| Crystal | Space group | Case | Method | Remark | Ionization energy [eV] |
|---|---|---|---|---|---|
| AgInSeTe(010) | Cc, no. 9 | 4.4 Å thick | sX-LDA | - | 6.30 |
| ordered Mg0.25Hg0.75S0.75Se0.25(11-20) | R3m, no. 160 | 4.2 Å thick | HSE06 hybrid DFT | - | 6.25 |
| ordered Mg0.4Cd0.6S0.6Se0.4(11-20) | R3m, no. 160 | 4.1 Å thick | PBEsol+D3 | - | 6.01 |
| GaAl4P4As | Cm | (010) surface, 3.9 Å film | TASK | - | 6.21 |
| ordered ZnSe0.5Te0.5(110) | I-42d, no. 122 | 6.2 Å thick | WC | - | 5.46 |
| ZrGe2O6 | - | thin film exposing the (10-11) face, ≈12-Å-thick layer with the outermost O substituted by S, indices in the ordered crystal's lattice basis | HSE06 hybrid DFT | - | 7.22 |
| Sn3ZnO4 | Amm2 | sheet, 1 layer | DFT-LDA | doubtful | 5.18 |
| AgSbS(100) | Pnma, no. 62 | 6.2 Å thick | r2SCAN meta-GGA | - | 4.93 |
| Ga2NP(010) | Cm, no. 8 | 3.5 Å thick | r2SCAN meta-GGA | - | 5.89 |
| SrCuBiSe3 | P21/m | (010) surface, 4.1 Å film | HISS+SOC | - | 5.42 |
| delafossite ScCuO2 | R-3m | (11-20) surface, 9.6 Å film | DFT-LDA | - | 4.74 |
| RbLiGeF6(11-20) | P312, no. 149 | 5.2 Å thick | HSE06 hybrid DFT | - | 10.58 |